Calculated properties

r²SCAN on r²SCAN+rVV10 geometries run on polar o-phase (Pca21) Hf0.5Zr0.5O2 (011) film with 8 layers of metal ions and vacuum on both sides, P ∥ c, alternating Hf/Zr planes, 1 × (NH2⁻ on the P+ face, H⁺ on the P− face) adsorbed per 37 Å² (remark: not checked against measurements; rough, as the bare film leaves this phase) finished: energy change from the bare film (per pair of charges put on the faces, taking up NH3, negative if favorable) = -0.399 eV
r²SCAN+rVV10 run on polar o-phase (Pca21) ZrO2 (101) film with 8 layers of metal ions and vacuum on both sides, polar axis c, in-plane lattice relaxed, with areas as cut, with 1 × (OH⁻ added on the positive face and H⁺ added on the negative face) per 37 Å² cell (remark: not checked against measurements; rough, as the bare film leaves this phase) finished: energy change from the bare film (per pair of charges put on the faces, taking up H2O, negative if favorable) = -3.283 eV
r²SCAN+rVV10 run on unsupported r-HfO2(111) film (R3, 5 cation layers), indexed on a 5.1 × 5.1 × 5.1 Å cell, with 4 H2O taken up on each face per 44 Å² cell, faces named by its polarization as cut (remark: this method missed its lab check; the film left that phase as it relaxed, and what it became depends on the search; rough, as the bare film leaves this phase) finished: energy change from the bare film (per H2O taken up, negative if favorable) = -1.251 eV